1. (0001) face of ruthenium with 25% of its hcp hollows filled by oxygen in a 2×2 superstructure, surface Ru atom (bonded to H, O and 9 Ru; 1.1 Å below the adsorbate-free surface's top heavy atom; one of 2 alike) beside reacted PH3 (split into PH2 (on Ru) and H (on Ru)), surface concentration Γ = 0.99 nm⁻²: r2SCAN ΔSCF on r2SCAN+rVV10 geometries (remark: its lab check passed, but had no case like this; other products may be lower) Ru 3d5/2 XPS peak position on a Fermi-referenced binding-energy scale calibrated with one measured line 280.06 eV, ruthenium 3d5/2 core-electron binding energy shift (ΔCEBE) from the same level in the substrate 0.06 eV, initial-state contribution to the Ru 3d5/2 core-level shift relative to the substrate peak 0.12 eV, final-state term of ΔEB(Ru 3d5/2) relative to the substrate peak -0.06 eV
2. clean (110) surface of RuAl, surface Ru atom (bonded to 6 Al and 4 Ru, and to N of the adsorbate; 0.1 Å above the adsorbate-free surface's top heavy atom; one of 2 alike) beside adsorbed atomic N, surface concentration Γ = 1.00 nm⁻²: PBEsol ΔSCF on r2SCAN+rVV10 geometries (remark: its lab check passed, but had no case like this; its calibration, in a metal, may not carry over) Ru 3d5/2 XPS peak position on a Fermi-referenced binding-energy scale calibrated with one measured line 279.36 eV